{"formula": "ZnAl2SnAs4", "sg": "I-42m", "xc": "r2SCAN", "lowest zone-centre optic mode frequency (negative when imaginary) [cm-1]": 84.76}
{"formula": "In4AlP5", "sg": "I-4m2", "xc": "PBEsol", "lowest zone-centre optic mode frequency (negative when imaginary) [cm-1]": 53.95}
{"formula": "Ga7As6Sb", "sg": "No. 119", "xc": "PET-MAD-S 1.6+D3(BJ) (machine-learned potential)", "lowest zone-centre optic mode frequency (negative when imaginary) [cm-1]": 45.57, "mean κ_lat (T = 300 K) [W/(m·K)]": 24.15, "phonon thermal conductivity κph in the plane normal to c at room temperature [W/(m·K)]": 27.90, "mean κ_lat of the monoisotopic crystal at room temperature [W/(m·K)]": 24.61}
{"formula": "Ti2ZrNi4Sb4", "sg": "I-42m", "xc": "HSE06", "lowest zone-centre optic mode frequency (negative when imaginary) [cm-1]": 102.8}